{"compound": "AlBN2", "space_group": "No. 8", "system": "-1.5% biaxial strain in the (001) plane", "method": "r2SCAN+rVV10", "calculated band gap Eg [eV]": 3.5}
{"compound": "SnV2", "space_group": "No. 139", "system": "at 6 GPa", "method": "HSE", "calculated band gap Eg [eV]": 0.0}